Computed values

Within r²SCAN, interstitial H in amorphous In-Sn-Zn oxide (In:Sn:Zn = 1:1:1) (charge +1, as a hydroxyl whose O is bonded to In at 2.15 Å, In at 2.17 Å, with the next O 1.93 Å from H) (remark: a learned potential made the glass; this method's wavenumbers just missed their lab check) is found to have a harmonic O-H stretching frequency of 3579 1/cm, a d_O-H of 0.974 Å and a Bader charge on H of 0.60 e.
interstitial H in amorphous In-Sn oxide (In:Sn = 5:1) (charge +1, as a hydroxyl whose O is bonded to In at 2.16 Å, In at 2.24 Å, In at 2.27 Å, with the next O 1.73 Å from H) was studied in r²SCAN (remark: a learned potential made the glass; this method's wavenumbers just missed their lab check), where its harmonic O-H stretching frequency equals 3142 1/cm, its d_O-H equals 0.996 Å and its Bader charge on H equals 0.61 e.
interstitial H in amorphous In-Hf oxide (In:Hf = 5:1) (charge +1, as a hydroxyl whose O is bonded to Hf at 2.18 Å, In at 2.21 Å, In at 2.34 Å, with the next O 1.54 Å from H) was studied in r²SCAN (remark: a learned potential made the glass; this method's wavenumbers just missed their lab check), where its harmonic O-H stretching frequency equals 2762 1/cm, its d_O-H equals 1.014 Å and its Bader charge on H equals 0.60 e.
H_i in a-In-Sn-Zn-O (In:Sn:Zn = 4:1:1) (charge state q = -1, hydroxyl with r(O–In) = 2.23, 2.34, 2.40 Å and r(H···O) = 2.19 Å to the next O) was studied in r²SCAN (remark: a learned potential made the glass; this method's wavenumbers just missed their lab check), where its harmonic O-H stretching frequency equals 3650 1/cm, its d_O-H equals 0.970 Å and its Bader charge on H equals 0.57 e.
Within r²SCAN, interstitial H in amorphous In-Si-O with an In/Si atomic ratio of 5/1 (charge state q = -1, hydroxyl with r(O–In) = 2.29, 2.36, 2.40 Å and r(H···O) = 2.58 Å to the next O) (remark: a learned potential made the glass; this method's wavenumbers just missed their lab check) is found to have a harmonic O-H stretching frequency of 3700 1/cm, a d_O-H of 0.970 Å and a Bader charge on H of 0.57 e.